Simulation summary

We ran LDA on a neutral Cu interstitial in CuPt-ordered Ga2PAs [R3m] (28-atom cell, from the pure elements) (remark: doubtful: it includes the strain energy of another functional's geometry) and found that its formation energy is 1.9 eV.

We ran PBE on a neutral C-on-Si antisite in SnSi3C4 [P-43m] (32-atom cell, from the pure elements) and found that its formation energy is 4.3 eV.

When neutral interstitial Li in 2H-silicon carbide [P6_3mc] ((0001) biaxial strain ε = +1.5%, 36-atom cell, C-rich limit) is calculated with PBE+D3 (remark: doubtful: it includes the strain energy of another functional's geometry), the formation energy is 3.0 eV.

When a neutral vacant Ge site (site 1 of 7) in ordered Ge0.875Sn0.125 [Pmn2_1] (germanium-rich, 32 atoms/cell) is calculated with LDA (remark: doubtful: it includes the strain energy of another functional's geometry), the formation energy is 1.9 eV.

We ran optB88-vdW on a neutral lattice vacancy (site 2 of 2) in R8 silicon (32-atom cell, μ_i = μ_i(pure element)) (remark: doubtful: it includes the strain energy of another functional's geometry) and found that its formation energy is 2.4 eV.

When the neutral Sn self-interstitial in ordered Ge0.75Sn0.25 [P3m1] (germanium-rich, 32 atoms/cell) is calculated with MACE-MPA-0 (machine-learned potential), the formation energy is 0.9 eV.

We ran SCAN on a neutral vacant Al site (3-fold site) in Al2CS [R3m] (28-atom cell, μ_i = μ_i(pure element)) (remark: doubtful: it includes the strain energy of another functional's geometry) and found that its formation energy is 5.6 eV.

We ran PBEsol on a neutral vacant Bi site in C15 Bi2K (bismuth-rich, 24 atoms/cell) (remark: doubtful: it includes the strain energy of another functional's geometry) and found that its formation energy is 1.1 eV.

We ran PBEsol+D3(BJ) on a neutral vacant Te site (site 2 of 6) in Bi3SbTe6 [Cm] (30-atom cell, μ_i = μ_i(pure element)) (remark: doubtful: it includes the strain energy of another functional's geometry) and found that its formation energy is 2.3 eV.

We ran PBE on a neutral vacant Al site (site 2 of 3) in Al5GaP2As4 [Cm] (36-atom cell, μ_i = μ_i(pure element)) and found that its formation energy is 4.4 eV.

We ran r2SCAN+D3(BJ) on a neutral Sb-on-Te antisite (3-fold site) in Sb2SeTe2 [R3m] (35-atom cell, from the pure elements) (remark: doubtful: it includes the strain energy of another functional's geometry) and found that its formation energy is 0.5 eV.

When a neutral Si-on-Ge antisite defect in ordered Ge0.125Si0.875 [R3] (germanium-rich, 32 atoms/cell) is calculated with PBEsol, the formation energy is -0.2 eV.

When a neutral vacant Se site (site 1 of 3) in Sn2TiSe6 [P-3m1] (36-atom cell, μ_i = μ_i(pure element)) is calculated with MACE-MPA-0 (machine-learned potential) (remark: doubtful: it includes the strain energy of another functional's geometry), the formation energy is 0.9 eV.

We ran PBE on a neutral vacant Si site (site 1 of 6) in Pt4MoTaSi6 [Pm] (24-atom cell, μ_i = μ_i(pure element)) and found that its formation energy is 2.5 eV.

When a neutral Sn vacancy (next to 2 Si and 2 Sn) in SiSn [Ama2] (48-atom cell, Sn-rich) is calculated with PBEsol, the formation energy is 0.5 eV.

When a neutral Zn vacancy in Mg3Zn2O5 [R-3m] (40-atom cell, from the pure elements) is calculated with PBEsol, the formation energy is 5.4 eV.

When a neutral Ga-on-Se antisite defect (site 1 of 3) in ordered GaSe0.75S0.25 [P3m1] (32-atom cell, μ_i = μ_i(pure element)) is calculated with LAK (remark: doubtful: it includes the strain energy of another functional's geometry), the formation energy is 3.3 eV.

We ran PET-OMat-S (machine-learned potential) on a neutral Al-on-Zr antisite defect (14-fold site) in B82-AlZr2 (zirconium-rich, 36 atoms/cell) and found that its formation energy is 0.7 eV.

We ran r2SCAN+rVV10 on a neutral Pb-on-Pd antisite defect in Pd3Pb2As [R-3m] (24-atom cell, μ_i = μ_i(pure element)) and found that its formation energy is 1.6 eV.

We ran PBEsol on a neutral Te vacancy in HgTe [P3221] (under +2.25% of biaxial strain in the (0001) plane, 24-atom cell, Te-rich) (remark: doubtful) and found that its formation energy is 1.0 eV.

When a neutral vacant Hf site (site 4 of 4) in Zr4Hf4C3N5 [P1] (32-atom cell, μ_i = μ_i(pure element)) is calculated with r2SCAN+D3(BJ) (remark: doubtful: it includes the strain energy of another functional's geometry), the formation energy is 5.4 eV.

When a neutral Zn-on-Cd antisite defect (site 1 of 3) in ZnCd3S2Se2 [R3m] (32-atom cell, μ_i = μ_i(pure element)) is calculated with SevenNet-0 (machine-learned potential), the formation energy is -0.1 eV.

We ran PBE on a neutral Ga vacancy (9-fold site) in PdGa5 [I4/mcm] (24-atom cell, Pd-rich) (remark: doubtful: it includes the strain energy of another functional's geometry) and found that its formation energy is 0.1 eV.

When a neutral N vacancy (site 2 of 8) in SnGeSi4N8 [Pm] (28-atom cell, from the pure elements) is calculated with PET-OMat-S (machine-learned potential), the formation energy is 2.3 eV.

We ran PBE on a neutral Sn interstitial in SnSi2Ge3 [Cm] (36-atom cell, from the pure elements) (remark: doubtful) and found that its formation energy is 3.0 eV.

When a neutral vacant O site (next to 6 Mg) in ordered Mg0.75Zn0.25O [Pm-3m] (32-atom cell, μ_i = μ_i(pure element)) is calculated with MACE-MPA-0 (machine-learned potential), the formation energy is 7.5 eV.

We ran PET-OMat-S (machine-learned potential) on a neutral vacant N site (site 2 of 4) in SiGe2N4 [P2_1/m] (28-atom cell, μ_i = μ_i(pure element)) and found that its formation energy is 3.8 eV.

We ran PBEsol on neutral interstitial H in SnC (tin carbide) [P6_3mc] (tin-rich, 32 atoms/cell) and found that its formation energy is 1.8 eV.

When a neutral Ge vacancy in GeSi2C2Sn [P3m1] (24-atom cell, from the pure elements) is calculated with SevenNet-l3i5 (machine-learned potential), the formation energy is -0.1 eV.

We ran MACE-MPA-0 (machine-learned potential) on a neutral vacant Sc site (7-fold site) in Sc2CSe [R3m] (28-atom cell, μ_i = μ_i(pure element)) and found that its formation energy is 3.5 eV.

We ran PBEsol on a neutral vacant S site (next to 2 Nb and 1 W) in a sheet of WNbS4 (36-atom cell, μ_i = μ_i(pure element)) (remark: doubtful: it includes the strain energy of another functional's geometry) and found that its formation energy is 2.9 eV.

When the neutral In self-interstitial in GaInCu2Te4 [I-4] (32-atom cell, μ_i = μ_i(pure element)) is calculated with r2SCAN, the formation energy is 2.2 eV.